First-principles data

When a neutral Sn vacancy in TiSn3S7Te (R3m) (24-atom cell) is calculated with DFT (PBE), the computed widest gap near the Fermi level is 0.267 eV and the computed gap between filled and empty levels is 0.000 eV. When a nanosheet of In4Ga2Se3S3 is calculated with DFT (PBE), the mean distance to the nearest neighbour is 2.520 Å, the height between the outermost atoms is 5.310 Å, the lattice constant a is 3.896 Å, the lattice constant b is 20.25 Å, the mean distance from Se to its 3 nearest neighbours is 2.603 Å and the mean distance from S to its 3 nearest neighbours is 2.508 Å.